Computed values

We ran a fit to the RPA's screening (on r²SCAN's bands) on magnesite (MgCO3) (R-3c) and found that its inverse range of the screening is 1.51 Å⁻¹.
When CaGe2O5 (P-1) is calculated with a fit to the RPA's screening (on r²SCAN's bands), the inverse range of the screening is 1.44 Å⁻¹.
When tetragonal Mg₄HgS₅ (I4̄) is calculated with a fit to the RPA's screening (on r²SCAN's bands), the inverse range of the screening is 1.20 Å⁻¹.
We ran a fit to the RPA's screening (on r²SCAN's bands) on rhombohedral Ca₂PI (R3̄m) and found that its inverse range of the screening is 1.19 Å⁻¹.
We ran a fit to the RPA's screening (on r²SCAN's bands) on orthorhombic CBrF₃ (Halon 1301) (Cmc2₁) and found that its inverse range of the screening is 1.32 Å⁻¹.
We ran a fit to the RPA's screening (on r²SCAN's bands) on monoclinic Li₃TaO₄ (lithium orthotantalate) (P2/c) and found that its inverse range of the screening is 1.41 Å⁻¹.
We ran a fit to the RPA's screening (on r²SCAN's bands) on monoclinic RhSbAs (P2₁/c) and found that its inverse range of the screening is 1.35 Å⁻¹.
When orthorhombic Cd₂AuAlS₄ (Fmm2) is calculated with a fit to the RPA's screening (on r²SCAN's bands), the inverse range of the screening is 1.24 Å⁻¹.
When orthorhombic La₃GaSe₆ (Cmc2₁) is calculated with a fit to the RPA's screening (on r²SCAN's bands), the inverse range of the screening is 1.21 Å⁻¹.
When HgBeSe2 (I-42d) is calculated with a fit to the RPA's screening (on r²SCAN's bands), the inverse range of the screening is 1.23 Å⁻¹.
We ran a fit to the RPA's screening (on r²SCAN's bands) on orthorhombic Mg₂ZnS₃ (Cmc2₁) and found that its inverse range of the screening is 1.22 Å⁻¹.
When tetragonal CsYSe₄ (P4/nbm) is calculated with a fit to the RPA's screening (on r²SCAN's bands), the inverse range of the screening is 1.20 Å⁻¹.
When tetragonal MgZnS₂ (P4̄m2) is calculated with a fit to the RPA's screening (on r²SCAN's bands), the inverse range of the screening is 1.24 Å⁻¹.
When orthorhombic Ag₂SnSe₃ (Cmc2₁) is calculated with a fit to the RPA's screening (on r²SCAN's bands), the inverse range of the screening is 1.16 Å⁻¹.
We ran a fit to the RPA's screening (on r²SCAN's bands) on Zr2TiO6 (P42/mnm) and found that its inverse range of the screening is 1.41 Å⁻¹.
We ran a fit to the RPA's screening (on r²SCAN's bands) on monoclinic LiSb₃O₈ (C2/c) and found that its inverse range of the screening is 1.42 Å⁻¹.